Computed values

DFT (r2SCAN) run on B-doped a-Y0.33Si0.67/Si contact (sample 4, dopant on Si site 1 in plane 1, with 4 Si neighbors) finished: excess volume introduced by the dopant = -14.4 Å^3, energy left over after taking out the dopant atom = 0.00020 eV, magnitude of the residual volume change after removing the dopant = 0.14 Å^3
DFT (r2SCAN) run on P-doped a-Ti0.50Si0.50/Si contact (sample 14, dopant on Si site 4 in plane 3, with 4 Si neighbors) finished: excess volume introduced by the dopant = 1.59 Å^3, energy left over after taking out the dopant atom = 0.00031 eV, magnitude of the residual volume change after removing the dopant = 0.0080 Å^3
DFT (r2SCAN) run on P-doped a-Ni0.50Ge0.50/Ge contact (sample 3, dopant on Ge site 1 in plane 3, with 4 Ge neighbors) finished: excess volume introduced by the dopant = -1.62 Å^3, energy left over after taking out the dopant atom = 0.00014 eV, magnitude of the residual volume change after removing the dopant = 0.37 Å^3
DFT (r2SCAN) run on Sn-doped a-Ti0.50Si0.50/Si contact (sample 1, dopant on Si site 1 in plane 2, with 4 Si neighbors) finished: excess volume introduced by the dopant = 7.61 Å^3, energy left over after taking out the dopant atom = 0.00032 eV, magnitude of the residual volume change after removing the dopant = 0.022 Å^3
DFT (r2SCAN) run on As for Si in the film (site 4, with 5 Ti, 1 Ge and 2 Si as neighbours) at a contact of amorphous Ti0.62(Si,Ge)0.38 on Si0.5Ge0.5, sample 2 finished: excess volume introduced by the dopant = 6.04 Å^3, energy left over after taking out the dopant atom = -0.036 eV, magnitude of the residual volume change after removing the dopant = 1.6 Å^3
DFT (r2SCAN) run on sample 4 of the a-Ti0.62(Si,Ge)0.38/Si0.5Ge0.5 contact stack with Ga in place of Si in the amorphous layer (site 4, coordination shell of 6 Ti, 2 Ge and 2 Si) finished: excess volume introduced by the dopant = 1.66 Å^3, energy left over after taking out the dopant atom = 2e-05 eV, magnitude of the residual volume change after removing the dopant = 0.032 Å^3
DFT (r2SCAN) run on Al-doped a-Ti0.33(Si,Ge)0.67/Si0.5Ge0.5 interface (sample 2, dopant on Si site 2 in layer 1, coordination 1 Ti + 2 Ge + 2 Si) finished: excess volume introduced by the dopant = 3.32 Å^3, energy left over after taking out the dopant atom = -6e-05 eV, magnitude of the residual volume change after removing the dopant = 0.060 Å^3
DFT (r2SCAN) run on Si/amorphous Ti0.50Si0.50 interface (sample 23) with Ga in place of Si at site 1 of layer 1 (neighboring atoms: 1 Ti and 4 Si) finished: excess volume introduced by the dopant = -0.175 Å^3, energy left over after taking out the dopant atom = -5e-05 eV, magnitude of the residual volume change after removing the dopant = 0.0062 Å^3
DFT (r2SCAN) run on B for Si in plane 5 (site 1, with 4 Si as neighbours) at a contact of amorphous Ti0.50Si0.50 on Si, sample 23 finished: excess volume introduced by the dopant = -11.3 Å^3, energy left over after taking out the dopant atom = 0.00037 eV, magnitude of the residual volume change after removing the dopant = 0.18 Å^3
DFT (r2SCAN) run on In for Si in plane 1 (site 2, with 3 Co and 4 Si as neighbours) at a contact of amorphous Co0.50Si0.50 on Si, sample 1 finished: excess volume introduced by the dopant = 5.05 Å^3, energy left over after taking out the dopant atom = 0.00017 eV, magnitude of the residual volume change after removing the dopant = 0.12 Å^3
DFT (r2SCAN) run on In-on-Ge defect in atomic layer 4 (site 3, next to 1 Ge and 3 Si atoms) of the Si0.5Ge0.5/amorphous Ti0.50(Si,Ge)0.50 junction, sample 4 finished: excess volume introduced by the dopant = 3.94 Å^3, energy left over after taking out the dopant atom = 0.00054 eV, magnitude of the residual volume change after removing the dopant = 0.46 Å^3
DFT (r2SCAN) run on P in a void on the film side of the a-Ti0.50(Si,Ge)0.50/Si0.5Ge0.5 interface (sample 17, site 3, coordinated by 2 Ti, 2 Ge and 2 Si) finished: excess volume introduced by the dopant = 7.86 Å^3, energy left over after taking out the dopant atom = 0.00064 eV, magnitude of the residual volume change after removing the dopant = 0.31 Å^3